Calculated properties

crystal  symmetry  method  saturation magnetization [T]  spin polarization at EF [%]
Ni₂CrSe₄  Imma  r2SCAN meta-GGA  0.21  56